crystal & symmetry & system & method & remark & result \\
\hline
layered lithium nickel dioxide & - & - & PBEsol & - & density of states within about 0.2 eV of the Fermi level 0.593 states/eV per atom; mean Fermi velocity 1.645 10⁵ m/s; spin polarisation near the Fermi level 99.94 %; shear modulus (Hill average) 36.88 GPa; Young's modulus (Hill average) 101.5 GPa; elastic constant C11 228.9 GPa \\
PtWTi$_{2}$Si$_{4}$ & Pm, monoclinic & - & r²SCAN & - & density of states within about 0.2 eV of the Fermi level 0.385 states/eV per atom \\
AlCu$_{2}$Pt & C2/m, monoclinic & -1% uniaxial strain along [100] & PBE & - & density of states within about 0.2 eV of the Fermi level 0.306 states/eV per atom; mean Fermi velocity 8.288 10⁵ m/s; energy relative to the unstrained cell 0.492 meV/atom; uniaxial stress, positive in tension -1.144 GPa \\
Ni$_{3}$PtSi$_{4}$ & Pm, monoclinic & - & SCAN & - & density of states within about 0.2 eV of the Fermi level 0.270 states/eV per atom \\
CuGaS2 & R-3m & -3% biaxial strain in the (0001) plane & r²SCAN & - & density of states within about 0.2 eV of the Fermi level 0.299 states/eV per atom; mean Fermi velocity 3.798 10⁵ m/s; energy relative to the unstrained cell 19.09 meV/atom; mean in-plane stress, positive in tension -6.638 GPa \\
Al$_{4}$NiRhMo$_{2}$ & R$\bar{3}$m, rhombohedral & at 8 GPa & revPBE & - & density of states within about 0.2 eV of the Fermi level 1.075 states/eV per atom \\
Ru$_{2}$NbTa & P4/mmm, tetragonal & - & PBEsol+SOC & - & density of states within about 0.2 eV of the Fermi level 0.871 states/eV per atom \\
antiperovskite GaCr$_{3}$N & - & - & LDA & - & density of states within about 0.2 eV of the Fermi level 1.007 states/eV per atom \\
carborundum & P3m1, trigonal & - & vdW-DF2 & doubtful: it relaxed to a cell whose proportions differ from the given one's by over 8% & density of states within about 0.2 eV of the Fermi level 0.166 states/eV per atom \\
Mo2Rh3 & P-3m1 & at 20 GPa & WC & - & density of states within about 0.2 eV of the Fermi level 1.216 states/eV per atom \\
Cu2NF & P-4m2 & - & WC & - & density of states within about 0.2 eV of the Fermi level 0.325 states/eV per atom; mean Fermi velocity 3.512 10⁵ m/s \\
NbMoAs4 & Cm & +1.2% uniaxial strain along [010] & SCAN & - & density of states within about 0.2 eV of the Fermi level 0.471 states/eV per atom \\
ZrCo$_{2}$Si$_{2}$ & I4/mmm, tetragonal & - & r²SCAN & - & density of states within about 0.2 eV of the Fermi level 0.432 states/eV per atom \\
TiNb2Mo5 & Cm & -2.4% biaxial strain in the (001) plane, other dimensions held & PBE & - & density of states within about 0.2 eV of the Fermi level 0.635 states/eV per atom; energy relative to the unstrained cell 32.53 meV/atom; mean in-plane stress, positive in tension -13.43 GPa \\
rock-salt thulium monoantimonide & - & - & LDA & doubtful: the average over energy may be far from the value at the Fermi level itself, and can even change the other way & density of states within about 0.2 eV of the Fermi level 4.283 states/eV per atom \\
NbZnNa$_{2}$O$_{4}$ & P$\bar{6}$m2, hexagonal & - & PBE & - & density of states within about 0.2 eV of the Fermi level 0.127 states/eV per atom \\